Simulation summary

MgAu5Cu4 in P4/mmm, #123, neutral vacant Mg site, 40-atom cell, μ_i = μ_i(pure element) | DFT (r2SCAN) | formation energy: 1.9 eV
NbTi3O8 in Pmm2, neutral Ti vacancy (site 2 of 3), 24-atom cell, from the pure elements | DFT (PBEsol) (remark: doubtful: a missing or small moment may come from starting with too little spin, or none) | formation energy: 11.1 eV
Ti5NbAl2C4 in P3m1, neutral Ti-on-Al antisite (next to 6 Al, 3 Nb and 3 Ti), 48-atom cell, from the pure elements | r2SCAN+D3(BJ) | formation energy: 1.1 eV
RbKAuSb in Ama2, #40, neutral H interstitial defect, 32-atom cell, μ_i = μ_i(pure element) | DFT (r2SCAN) | formation energy: 1.2 eV